Compound, Space group, expt., Functional, Remark, Formation enthalpy [eV per atom]
BiGaSr3Ba3O2, P-4m2, -, r2SCAN meta-GGA, -, -1.54
Sn2NiCo2S2, C2/m, -, DFT (PBE), doubtful: it includes the strain energy of another functional's geometry, -0.32
Au4NiFe3, P2/m, -, PET-OMat-S (machine-learned potential), -, 0.15
InGaNSb, P3m1, -, PBE+D4, -, 0.10
LiSi2N3, Cmc21, -, DFT (PBEsol), doubtful: it includes the strain energy of another functional's geometry, -1.21
orthorhombic indium monosulfide, Pnnm, formation enthalpy = -133.9 kJ/mol (298 K), PBE+D4, doubtful: it includes the strain energy of another functional's geometry, -0.62
Co3Mn3AsP2, P-62m, -, DFT-LDA, doubtful: it includes the strain energy of another functional's geometry, -0.45
ordered Sn0.5Si0.5O2, P21, -, DFT-LDA, doubtful: it includes the strain energy of another functional's geometry, -2.28